DFT results

formula, space group, theory, result, observed
MgGa2S4, #82, r²SCAN+rVV10, "electron mass in the lightest direction 0.29 mₑ; electron mass in the heaviest direction 0.35 mₑ; density-of-states mass of the electrons 0.30 mₑ; electrons' distance to the next band at their edge 0.34 eV; electrons' least distance to the next band, among the states near their edge 0.31 eV; hole mass in the lightest direction 1.38 mₑ", -
HfMoO4(SeO3), #1, r²SCAN+D4, "electron mass in the lightest direction 2.75 mₑ; electron mass in the heaviest direction 6.90 mₑ; density-of-states mass of the electrons 4.47 mₑ; electrons' distance to the next band at their edge 0.25 eV; electrons' least distance to the next band, among the states near their edge 0.17 eV; hole mass in the lightest direction 2.60 mₑ", -
CuCr2Se2SCl, #76, DFT (r2SCAN), "electron mass in the lightest direction 0.71 mₑ; electron mass in the heaviest direction 0.97 mₑ; density-of-states mass of the electrons 0.48 mₑ; electrons' distance to the next band at their edge 0.11 eV; electrons' least distance to the next band, among the states near their edge 0.02 eV; distance from the electrons' edge to the other spin's 0.42 eV", -
MgZrF6, #63, DFT (r2SCAN), "electron mass in the lightest direction 11.17 mₑ; density-of-states mass of the electrons 13.78 mₑ; electrons' distance to the next band at their edge 0.08 eV; electrons' least distance to the next band, among the states near their edge 0.00 eV; distance from the electrons' edge to the other spin's 0.00 eV; hole mass in the lightest direction 4.14 mₑ", -
chalcopyrite CuAlS2, -, DFT (r2SCAN), "electron mass in the lightest direction 0.34 mₑ; electron mass in the heaviest direction 0.66 mₑ; density-of-states mass of the electrons 0.52 mₑ; electrons' distance to the next band at their edge 0.02 eV; electrons' least distance to the next band, among the states near their edge 0.02 eV; hole mass in the lightest direction 1.19 mₑ", "electron mass 0.12 m_e (single crystal, exciton reflectivity analysis), hole mass 1.1 m_e (single crystal, heavy holes, topmost valence band V1, from exciton translation mass 1.0-1.3, exciton reflectivity analysis)"
Rb2In4O7, #162, DFT (r2SCAN), "electron mass in the lightest direction 0.27 mₑ; electron mass in the heaviest direction 0.32 mₑ; density-of-states mass of the electrons 0.28 mₑ; electrons' distance to the next band at their edge 3.38 eV; electrons' least distance to the next band, among the states near their edge 3.19 eV; hole mass in the lightest direction 2.96 mₑ", -
LiGaS2, #122, DFT (r2SCAN), "electron mass in the lightest direction 0.41 mₑ; electron mass in the heaviest direction 0.43 mₑ; density-of-states mass of the electrons 0.39 mₑ; electrons' distance to the next band at their edge 0.35 eV; electrons' least distance to the next band, among the states near their edge 0.33 eV; hole mass in the lightest direction 0.80 mₑ", -